First-principles data

Crystal, Theory, Remark, Result
tetragonal Sr₂Nb₅O₉(001) covered by orthorhombic Ni₃B(010), r2SCAN+rVV10, -, interface separation energy 2.25 J/m2; shortest nearest-neighbor distance across the interface 1.89 Å; contact potential across the interface 1.41 eV
monoclinic Pd₇Se₂(001) covered by cubic ScSe(100), r2SCAN+rVV10, -, interface separation energy 2.31 J/m2; shortest nearest-neighbor distance across the interface 2.46 Å; contact potential across the interface -1.95 eV
fcc Cu(100) covered by tetragonal MoO₂(001), r2SCAN+rVV10, -, interface separation energy 1.79 J/m2; shortest nearest-neighbor distance across the interface 1.97 Å; contact potential across the interface -0.0465 eV
hexagonal SrPd₅(0001) covered by fcc Pd(111), r2SCAN+rVV10, -, interface separation energy 3.42 J/m2; shortest nearest-neighbor distance across the interface 2.71 Å; contact potential across the interface 0.288 eV
Pm-3m LiTl(111) on P63/mmc Al5C3N(0001), r2SCAN+rVV10, this method failed a lab check: work of separation, interface separation energy 0.724 J/m2
W(110) on Ta-ended TaN(0001) (ε-TaN structure), r2SCAN+rVV10, -, work of interfacial separation per unit area 6.27 J/m2; work of adhesion (lesser of the work of separation and twice the metal surface energy) 6.27 J/m2; contact angle θ 53.0 deg; film–substrate separation 2.26 Å
P6/mmm SrPd5(10-10) on I-42d CdSnP2(110), r2SCAN+rVV10, this method failed a lab check: work of separation, interface separation energy 2.99 J/m2
cubic CdTe(110) covered by cubic InSb(110), r2SCAN+rVV10, -, interface separation energy 0.893 J/m2; shortest nearest-neighbor distance across the interface 2.78 Å; interface dipole (ID) -0.120 eV